Calculated properties

Task: estimate the PBEsol+DMFT result for tetragonal ordered Hf0.5Ti0.5Ir in #123 (superlattice with 1/1 periodicity).
Answer: largest screened d-shell local moment in the paramagnetic phase 0.209 μ_B, largest instantaneous d-shell magnetic moment 1.582 μ_B and mass enhancement factor 1.110

Q: What does PBEsol+DMFT give for hexagonal Ni3C in #182?
A: The largest screened d-shell local moment in the paramagnetic phase is 0.060 μ_B, the largest instantaneous d-shell magnetic moment is 1.053 μ_B and the mass enhancement factor is 1.366.

Task: estimate the PBEsol+DMFT result for rhombohedral NbS2 in #166.
Answer: largest screened d-shell local moment in the paramagnetic phase 0.160 μ_B, largest instantaneous d-shell magnetic moment 1.676 μ_B and mass enhancement factor 1.116

Q: What does PBEsol+DMFT give for orthorhombic MnRh5 in #65?
A: The largest screened d-shell local moment in the paramagnetic phase is 3.024 μ_B and the largest instantaneous d-shell magnetic moment is 3.386 μ_B.

Q: What does PBEsol+DMFT give for orthorhombic FePtMn2Co2Ni2 in #38 (superlattice with 1/1 periodicity)?
A: The largest screened d-shell local moment in the paramagnetic phase is 3.005 μ_B and the largest instantaneous d-shell magnetic moment is 3.326 μ_B.

Q: What does PBEsol+DMFT give for tetragonal TaTiCo2 in #123 (superlattice with 1/1 periodicity)?
A: The largest screened d-shell local moment in the paramagnetic phase is 0.547 μ_B, the largest instantaneous d-shell magnetic moment is 1.617 μ_B and the mass enhancement factor is 1.740.

Q: What does PBEsol+DMFT give for monoclinic CoIrNiPtCu6 in #6 (superlattice with 1/1 periodicity)?
A: The largest screened d-shell local moment in the paramagnetic phase is 0.950 μ_B, the largest instantaneous d-shell magnetic moment is 1.650 μ_B and the mass enhancement factor is 1.861.

Q: What does PBEsol+DMFT give for NbFeNi2 in P4/mmm?
A: The largest screened d-shell local moment in the paramagnetic phase is 0.615 μ_B, the largest instantaneous d-shell magnetic moment is 1.836 μ_B and the mass enhancement factor is 1.635.

Q: What does PBEsol+DMFT give for monoclinic SrIrRhB2 in #13 (superlattice with 2/2 periodicity)?
A: The largest screened d-shell local moment in the paramagnetic phase is 0.040 μ_B, the largest instantaneous d-shell magnetic moment is 1.201 μ_B and the mass enhancement factor is 1.020.

Task: estimate the PBEsol+DMFT result for Ti2Cr in I4/mmm.
Answer: largest screened d-shell local moment in the paramagnetic phase 0.516 μ_B, largest instantaneous d-shell magnetic moment 2.031 μ_B and mass enhancement factor 1.304

Task: estimate the PBEsol+DMFT result for Cr3Si in Pm-3n.
Answer: largest screened d-shell local moment in the paramagnetic phase 0.145 μ_B, largest instantaneous d-shell magnetic moment 1.917 μ_B and mass enhancement factor 1.240

Task: estimate the PBEsol+DMFT result for tetragonal MnFeAl4 in #123.
Answer: largest screened d-shell local moment in the paramagnetic phase 1.058 μ_B, largest instantaneous d-shell magnetic moment 2.087 μ_B and mass enhancement factor 2.212